Computed values

We ran r2SCAN on the (101) surface of scheelite-type YVO4 (space group I41/a) (ending in Y over O, from the bulk band edges) and found that its ionization potential is 6.13 eV.